Computed values

r2SCAN gives NiCo2S4 (space group P4122) a formation energy per atom of -0.5 eV atom⁻¹.

r2SCAN predicts that the Ni-Cu-Ga compound Ni4CuGa (space group No. 12) has a formation energy per atom of -0.1 eV atom⁻¹.

r²SCAN+U gives Ca2FeIrO6 (calcium iron iridium oxide) (space group No. 12) a formation energy per atom of -2.1 eV atom⁻¹.

r²SCAN+rVV10 predicts that Li3YU2Te6 (lithium yttrium uranium telluride) (space group No. 12) has a formation energy per atom of -1.2 eV atom⁻¹.

r2SCAN gives the La-Mg-Ag-Zn compound La4MgAgZn2 (space group No. 166) a formation energy per atom of -0.2 eV atom⁻¹.

r²SCAN+rVV10 predicts that C14H8I2N4 (space group P21/c) has a formation energy per atom of 0.2 eV atom⁻¹.

r2SCAN predicts that CaLaPd5Si2 (space group P4/mmm) has a formation energy per atom of -0.8 eV atom⁻¹.

r2SCAN predicts that Bi2CuTiO6 (bismuth copper titanium oxide) (space group No. 14) has a formation energy per atom of -1.7 eV atom⁻¹.